Computed values

| Crystal | Space group | System | Theory | Remark | log₁₀ D (D in m²/s) at 100 °C | log₁₀ D (D in m²/s) at 400 °C | log₁₀ D (D in m²/s) at 800 °C | Apparent activation energy of the diffusion coefficient at 400 °C [eV] | log10 of the diffusion pre-exponential factor D0 (m²/s) at 400 °C |
|---|---|---|---|---|---|---|---|---|---|
| dipalladium silicide | P-62m, hexagonal | interstitial H diffusion, [001] direction, where diffusion is slowest, tunnelling not included | PBEsol + harmonic transition-state theory on rescaled r2SCAN geometries and vibrations | not checked against measurements | -13.9 | -10.8 | -9.4 | 0.51 | -6.9 |
| titanium monosilicide | Pnma, orthorhombic | interstitial H diffusion, without tunneling correction, fastest diffusion direction [010] | r2SCAN+rVV10 + harmonic transition-state theory on rescaled r2SCAN geometries and vibrations | not checked against measurements | -15.4 | -11.2 | -9.2 | 0.70 | -5.9 |